First-principles data

Task: estimate the AM05+SOC result for orthorhombic Rh4CuAl3 (Pmmm) (pressure: 1.5 GPa).
Answer: electronic density of states near the Fermi level (within about 0.2 eV) 0.421 states/eV per atom

Q: What does BLYP give for tetragonal Ti2AuNiCu2In2 (P-4m2) (lattice fixed to that of Zr2AuNiCu2In2)?
A: The electronic density of states near the Fermi level (within about 0.2 eV) is 0.388 states/eV per atom.

Q: What does MGGAC give for MnAu6Ag2 (C2/m) (+2.4% biaxial strain in the (100) plane, other dimensions held)?
A: The electronic density of states near the Fermi level (within about 0.2 eV) is 0.285 states/eV per atom, the degree of spin polarisation around EF is 1.15 % and the maximum local spin moment is 4.333 μB.

Task: estimate the OFR2 result for tetragonal Zn2VSe4 (I-4).
Answer: electronic density of states near the Fermi level (within about 0.2 eV) 0.377 states/eV per atom, degree of spin polarisation around EF 100 % and maximum local spin moment 1.145 μB

Q: What does rev-vdW-DF2 give for orthorhombic MoSnSe4 (Imm2)?
A: The electronic density of states near the Fermi level (within about 0.2 eV) is 0.447 states/eV per atom, the degree of spin polarisation around EF is 9.91 % and the maximum local spin moment is 0.894 μB.

Q: What does r2SCAN+rVV10 give for tetragonal Cr2Co5Ni (I4/mmm)?
A: The electronic density of states near the Fermi level (within about 0.2 eV) is 1.236 states/eV per atom, the degree of spin polarisation around EF is 16.14 % and the maximum local spin moment is 1.890 μB.

Q: What does HSE06 give for tetragonal Pt2CoAl2 (I4/mmm)?
A: The electronic density of states near the Fermi level (within about 0.2 eV) is 0.272 states/eV per atom, the degree of spin polarisation around EF is -8.12 % and the maximum local spin moment is 2.454 μB.

Task: estimate the r²SCAN result for CdHg2Te3 (F222).
Answer: electronic density of states near the Fermi level (within about 0.2 eV) 0.385 states/eV per atom

Q: What does HSE06 give for orthorhombic Mg2LaNi (Cmcm)?
A: The electronic density of states near the Fermi level (within about 0.2 eV) is 0.433 states/eV per atom.

Task: estimate the LDA result for hexagonal ScAs (P6_3/mmc) (lattice fixed to that of ScSb).
Answer: electronic density of states near the Fermi level (within about 0.2 eV) 0.201 states/eV per atom and average vF 3.867 10⁵ m/s

Task: estimate the HSE12s result for TiPtRu2 (P21/m).
Answer: electronic density of states near the Fermi level (within about 0.2 eV) 0.669 states/eV per atom

Q: What does HISS give for orthorhombic Al2TaN3O (Immm)?
A: The electronic density of states near the Fermi level (within about 0.2 eV) is 0.037 states/eV per atom.

Q: What does vdW-DF3-opt1 give for La3Zn2Hg4 (C2/m) (on the lattice of La3Zn2In4)?
A: The electronic density of states near the Fermi level (within about 0.2 eV) is 0.966 states/eV per atom.

Task: estimate the PBEsol result for rhombohedral FeMn3Ni3 (R3m).
Answer: electronic density of states near the Fermi level (within about 0.2 eV) 1.513 states/eV per atom

Q: What does r²SCAN give for orthorhombic La3Li2Sn2 (Immm) (+2.4% (001) biaxial strain)?
A: The electronic density of states near the Fermi level (within about 0.2 eV) is 0.870 states/eV per atom, the strain energy Es is 7.712 meV per atom and the avg. in-plane stress (+ = tension) is 1.868 GPa.

Q: What does LDA give for rhombohedral SnSiC3 (R3m)?
A: The electronic density of states near the Fermi level (within about 0.2 eV) is 0.132 states/eV per atom.

Q: What does PBEsol give for tetragonal Mn5Pb2Al (I4/mmm)?
A: The electronic density of states near the Fermi level (within about 0.2 eV) is 0.933 states/eV per atom, the degree of spin polarisation around EF is -26.05 %, the elastic stiffness coefficient c11 is 168.2 GPa, the elastic stiffness coefficient c12 is 53.02 GPa, the elastic stiffness coefficient c13 is 67.19 GPa and the elastic stiffness coefficient c33 is 56.52 GPa.

Task: estimate the LDA (VWN) result for trigonal Eu2O2Te (P-3m1).
Answer: electronic density of states near the Fermi level (within about 0.2 eV) 2.281 states/eV per atom, degree of spin polarisation around EF 91.30 % and maximum local spin moment 6.284 μB

Q: What does PBEsol give for Au4AgPd (C2/m)?
A: The electronic density of states near the Fermi level (within about 0.2 eV) is 0.325 states/eV per atom.

Q: What does rSCAN give for Pt5NiPdSi2 (I-4m2)?
A: The electronic density of states near the Fermi level (within about 0.2 eV) is 0.631 states/eV per atom.

Task: estimate the SOGGA11 result for orthorhombic La4CoBiSb (Amm2) (uniaxial strain ε = +3% along [100]).
Answer: electronic density of states near the Fermi level (within about 0.2 eV) 0.711 states/eV per atom

Q: What does r2SCAN+rVV10 give for Ti2NbSiGe5 (C2) (at 4 GPa)?
A: The electronic density of states near the Fermi level (within about 0.2 eV) is 0.300 states/eV per atom.

Q: What does r²SCAN give for tetragonal PuRh2Si2 (I4/mmm) (+3% (100) biaxial strain) (remark: not the ground state)?
A: The electronic density of states near the Fermi level (within about 0.2 eV) is 0.705 states/eV per atom, the degree of spin polarisation around EF is 44.53 %, the maximum local spin moment is 5.154 μB, the strain energy Es is 14.52 meV per atom and the avg. in-plane stress (+ = tension) is 5.907 GPa.

Q: What does PBEsol give for monoclinic Ge3Se4 (C2/m)?
A: The electronic density of states near the Fermi level (within about 0.2 eV) is 0.342 states/eV per atom.

Task: estimate the HSE06 result for tetragonal Mo3Al4 (I4/mmm) (lattice fixed to that of Fe3Al4).
Answer: electronic density of states near the Fermi level (within about 0.2 eV) 0.379 states/eV per atom

Task: estimate the HSE06 result for trigonal Zr4FeAl2O (P-3m1) (lattice fixed to that of Ti4FeAl2O).
Answer: electronic density of states near the Fermi level (within about 0.2 eV) 0.420 states/eV per atom

Task: estimate the r²SCAN result for orthorhombic Ca2LiAuIn4 (Amm2).
Answer: electronic density of states near the Fermi level (within about 0.2 eV) 0.321 states/eV per atom

Task: estimate the PBEsol result for orthorhombic Sc4P3S (Cmmm) (+1.6% (100) biaxial strain).
Answer: electronic density of states near the Fermi level (within about 0.2 eV) 0.220 states/eV per atom, strain energy Es 5.867 meV per atom and avg. in-plane stress (+ = tension) 3.293 GPa

Task: estimate the r²SCAN result for tetragonal WPt4Ni3 (I4/mmm) (remark: doubtful: the average over energy may be far from the value at the Fermi level itself, and can even change the other way).
Answer: electronic density of states near the Fermi level (within about 0.2 eV) 1.083 states/eV per atom

Q: What does PBEsol give for tetragonal Sc5In3 (P4/mmm)?
A: The electronic density of states near the Fermi level (within about 0.2 eV) is 1.063 states/eV per atom.

Q: What does r²SCAN give for Ta4FeCu3 (Pmmm)?
A: The electronic density of states near the Fermi level (within about 0.2 eV) is 0.611 states/eV per atom, the degree of spin polarisation around EF is 39.16 % and the maximum local spin moment is 1.731 μB.

Q: What does LAK give for trigonal Hg2ZnSb2 (P3m1) (+0.5% (0001) biaxial strain)?
A: The electronic density of states near the Fermi level (within about 0.2 eV) is 0.393 states/eV per atom.